orthorhombic ScInTe3(0 1 0) surface (#36) was studied in r2SCAN+rVV10, where its E_surf equals 0.13 J/m2. Within r2SCAN, for the best-conducting or the mean polarisation, trigonal YGeI (#164) (remark: above a zero of ε1 at 2.68 eV that is too damped to count) is found to have a lowest plasmon excitation energy (polarization-averaged or polarized along the best-conducting direction) of 15.38 eV. Within HSEsol, monoclinic Ga2AlAs3 (#5) is found to have a calculated Eg^SOC of 1.80 eV and an E_hull (compound itself excluded from the hull) of 3 meV per atom. rhombohedral V3Ru5CuGe (#160) (element: Ge) was studied in a learned potential, harmonic, on a structure that the potential relaxed and DFT didn't, where its minimum optical mode frequency at Γ from a machine-learning force field (MLFF, imaginary modes negative) equals 116 1/cm, its MLIP highest zone-center phonon frequency without the non-analytical correction equals 283 1/cm, its lowest vibrational wavenumber among modes that double the unit cell (machine-learned force field, negative when imaginary) equals 59 1/cm, its frequency of the most unstable phonon mode with a machine-learned interatomic potential (negative, or 0 if all modes are stable) equals 0 1/cm, its MLIP maximum phonon frequency equals 324 1/cm and its average phonon frequency from a machine-learning interatomic potential equals 202 1/cm. hexagonal HgTaS2 (#194) was studied in rev-vdW-DF2, where its atomic volume equals 21.8 Å³ per atom. tetragonal Ag2MgGeTe4 (#82) was studied in derived from AMSET without the carriers' screening of phonons (r2SCAN's bands fitted to HSE06's, with spin-orbit coupling), and from the phonons' Boltzmann equation (r2SCAN), where its figure of merit zT at 900 K and optimal hole doping, with κl scaled from its 300 K value equals 2.43. Within DFT (PBEsol), orthorhombic Ca2TcC2(1 0 1) surface (#62) is found to have an E_surf of 1.11 J/m2. Within r2SCAN+DMFT at 600 K with a fixed double counting, paramagnetic, from the conductivity under 0.5 eV, orthorhombic MnFeB4 (#26) (double counting: fixed, bands: r2scan, kelvin: 600, wavelength: 5000) is found to have a plasma energy ħω_p from σ1(ω) below 0.5 eV in dynamical mean-field theory of 2.86 eV. Within r2SCAN meta-GGA, Be7SiN6 (R-3m) is found to have a calculated Eg (direct) of 4.91 eV. tetragonal Sr2GaSbO6 (#87) was studied in HSE06 hybrid DFT, where its magnetization M equals 0.00 μ_B/atom. orthorhombic BeNbTe (#63) was studied in r2SCAN meta-GGA, where its r2SCAN resistivity of a square wire of width 8 nm at 300 K equals 46.0 μΩ-cm. Li19Cu2Zn3Si8 (R3m) was studied in r2SCAN meta-GGA, where its atomic volume equals 13.7 Å³ per atom.